Formula & Symmetry & System & Method & Mean outward NN displacement Δr around the defect [angstrom] & Largest displacement of a host atom [angstrom] \\
\hline
trigonal WMo₃SeTe₇ & No. 156 & W_Mo⁰ (site 3 of 3), 36-atom cell & r2SCAN+rVV10 & -0.004 & 0.010 \\
trigonal GeSi₄C₄Sn & No. 156 & V_Si⁰ (site 3 of 4), 30-atom cell & r2SCAN meta-GGA & 0.420 & 0.509 \\
monoclinic W₃MoTe₈ & No. 6 & V_Te⁰ (site 1 of 8), 24-atom cell & PBE+D3(BJ) & 0.130 & 0.316 \\
hexagonal Ge₃Si₃N₈ & No. 174 & Si_N⁰ (next to 2 Ge and 1 Si), 28-atom cell & r2SCAN meta-GGA & 0.075 & 0.255 \\
tetragonal Ga₄AlAs₅ & No. 82 & V_Al⁰, 40-atom cell & DFT (PBEsol) & -0.313 & 0.314 \\
orthorhombic NbTi₃Si₄ & No. 47 & Ti_Si⁰ (site 1 of 2), 32-atom cell & DFT (PBE) & -0.010 & 0.168 \\
Zr5Al2C3 & R-3m & neutral Al vacancy, 30-atom cell & DFT (PBEsol) & -0.001 & 0.055 \\
trigonal CdZnSSe & No. 156 & V_Cd⁰ (next to 3 S and 1 Se), 32-atom cell & DFT (PBE) & -0.139 & 0.164 \\